Within transition-state theory on r²SCAN+rVV10, the reaction Si-H + H2 → Si-H + H2 of one molecule with one Si-H bond in amorphous H₁₂Si₁₀₈ (a-Si:H, 10 at.% H) (at one 1.5 Å bond picked for a low product, with the attacked Si bonded to 1 H and 3 Si, and the leaving H to 1 Si) (remark: not checked against measurements; a learned potential made the glass; other bonds change too; some cells of the glass have a lower form; may be several orders of magnitude too high; counted from a lower form of the glass; no tunnelling or back reaction) is found to have a base-10 logarithm of the per-bond reaction rate in s⁻¹ under equilibrium with the gas phase (p = 1 bar, T = 25 °C) of -33.9.